{"formula": "subsurface interstitial B under the Co/Si-terminated CoSi2(110) surface", "case": "1.2 B atoms/nm², most stable site up to 2.15 Å deep", "xc": "rev-vdW-DF2", "remark": "this method missed its lab check on pure metals; a host atom moved far off its site", "boron absorption energy (gas reference: BH₃ minus 3/2 H₂, negative for exothermic uptake) [eV]": -0.20, "energy relative to the adsorbed state B* [eV]": 0.01}
{"formula": "interstitial S beneath the TiN(100) surface", "case": "S coverage of 1.4 atoms/nm², most favorable site 2.15 to 4.3 Å beneath the surface", "xc": "rev-vdW-DF2", "remark": "this method missed its lab check on pure metals; a host atom moved far off its site; metastable, as a structure with a displaced host atom lies over 1 eV lower", "absorption energy (S referenced to gas-phase H₂S − H₂, negative = exothermic) [eV]": 8.73, "energy relative to the adsorbed state S* [eV]": 9.35}
{"formula": "interstitial B atom beneath the W(100) surface", "case": "B coverage of 1.2 atoms/nm², most favorable site 2.15 to 4.3 Å beneath the surface", "xc": "r2SCAN+rVV10 on rescaled rev-vdW-DF2 geometries", "remark": "the same calculation in rev-vdW-DF2 missed its lab check on pure metals", "boron absorption energy (gas reference: BH₃ minus 3/2 H₂, negative for exothermic uptake) [eV]": 0.91, "energy relative to the adsorbed state B* [eV]": 3.36}
{"formula": "interstitial S atom beneath the Rh(100) surface", "case": "S coverage of 1.7 atoms/nm², most favorable site 2.15 to 4.3 Å beneath the surface", "xc": "BEEF-vdW on rescaled rev-vdW-DF2 geometries", "remark": "the same calculation in rev-vdW-DF2 missed its lab check on pure metals", "absorption energy (S referenced to gas-phase H₂S − H₂, negative = exothermic) [eV]": 1.65, "energy relative to the adsorbed state S* [eV]": 4.22}
{"formula": "subsurface interstitial B under the Si-terminated C49-TiSi2(021) surface", "case": "axes a < c < b, 1.2 B atoms/nm², most stable site up to 2.37 Å deep", "xc": "RPBE on rescaled rev-vdW-DF2 geometries", "remark": "the same calculation in rev-vdW-DF2 missed its lab check on pure metals; the real surface would probably be partly covered by its own adatoms; metastable, as a structure with a displaced host atom lies lower", "boron absorption energy (gas reference: BH₃ minus 3/2 H₂, negative for exothermic uptake) [eV]": 0.65, "energy relative to the adsorbed state B* [eV]": 1.19}
{"formula": "interstitial H atom beneath the Mo(100) surface", "case": "1.3 H atoms/nm², lowest-energy site within 2.15 Å below the surface", "xc": "BEEF-vdW on rescaled rev-vdW-DF2 geometries", "remark": "the same calculation in rev-vdW-DF2 missed its lab check on pure metals", "dissociative absorption energy of gaseous H₂ per H atom (negative for exothermic uptake) [eV]": 0.65, "energy relative to the adsorbed state H* [eV]": 1.25}
{"formula": "subsurface P_i beneath Al/Ni-terminated NiAl(110)", "case": "P coverage of 1.4 atoms/nm², most favorable site 2.15 to 4.3 Å beneath the surface", "xc": "RPBE on rescaled rev-vdW-DF2 geometries", "remark": "the same calculation in rev-vdW-DF2 missed its lab check on pure metals; a host atom moved far off its site; metastable, as a structure with a displaced host atom lies lower", "phosphorus absorption energy (gas reference: PH₃ minus 3/2 H₂, negative for exothermic uptake) [eV]": 3.05, "energy relative to the adsorbed state P* [eV]": 3.71}
{"formula": "interstitial chlorine just below the aluminum-terminated (110) surface of Al₃Ti", "case": "Cl coverage of 1.4 atoms/nm², most favorable site 2.15 to 5 Å beneath the surface", "xc": "RPBE on rescaled rev-vdW-DF2 geometries", "remark": "the same calculation in rev-vdW-DF2 missed its lab check on pure metals; metastable, as a structure with a displaced host atom lies over 1 eV lower", "absorption energy E_abs of Cl referenced to HCl(g) − 1/2 H₂(g) (negative when exothermic) [eV]": 4.73, "energy relative to the adsorbed state Cl* [eV]": 5.77}